Computed values

Formula & Space group & Case & Functional & Remark & ²⁹Si isotropic hyperfine coupling constant [MHz] & ²⁹Si anisotropic HFCC A$_{aniso}$ (A∥ = A$_{iso}$ + 2A_aniso) [MHz] \\
\hline
diamond cubic Si & - & Na-Au pair (Na$_\text{i}$–Au$_\text{Si}$), charge -1, spin 1/2, about C1 symmetry, nucleus: Si with 3 Si at 2.32 to 2.40 Å, 1 Au at 2.46 Å and 1 Na at 2.76 Å, 3.85 Å from the atom with the most spin & r2SCAN on HSE06 geometries & rough, as it's sensitive to the k-mesh; the isotropic part lacks core polarization & -31.8 & -7.58 \\
3C-SiC & F-43m, No. 216 & Ag incorporated on the Si sublattice, 3C polytype, charge 0, spin 3/2, about Td symmetry, nucleus: Si with 4 C at 1.89 Å, 4.36 Å from the atom with the most spin, mean of 6 alike & PBEsol on HSE06 geometries & the isotropic part lacks core polarization & 0.42 & -0.10 \\